formula  system  theory  remark  result
a-Al₂O₃ (7.2 OH/nm²)  C atom (in C16H41HfN4; bonded to 3 H and C; one of 8 alike) of reacted Hf(NEt2)4 (turned into C16H41HfN4 (with H from the slab, on O)), coverage = 0.45/nm2  HSE06 ΔSCF on r2SCAN+rVV10 geometries  not checked against measurements; one small patch, and a learned potential made the glass; the surface is metastable, as it has a lower form; other products may be lower  core-level C 1s binding-energy shift (relative to C bonded to 3 H and C in gaseous Hf(NEt2)4) -0.13 eV
amorphous SiO2 with 4.1 F per nm²  C atom (bonded to 2 H, N and C) of intact adsorbed BuNH2, coverage 0.69 per nm²  PBEsol ΔSCF on r2SCAN+rVV10 geometries  not checked against measurements; one small patch, and a learned potential made the glass; the surface is metastable, as it has a lower form  core-level C 1s binding-energy shift (relative to C bonded to 2 H, N and C in gaseous BuNH2) 1.21 eV
hydroxylated (001) surface of monoclinic HfO₂ with 7.6 bridging OH groups per nm²  C atom (in C5H7O2; bonded to O and 2 C; one of 2 alike) of reacted acetylacetone (enol) (split into C5H7O2 (on Hf) and H (on O)), coverage = 0.95/nm2  PBEsol ΔSCF on r2SCAN+rVV10 geometries  not checked against measurements; other products may be lower  C 1s core-level shift (CLS) vs. C bonded to O and 2 C in gas-phase Hacac (C–O 1.25 Å, C–C 1.43–1.50 Å) -1.06 eV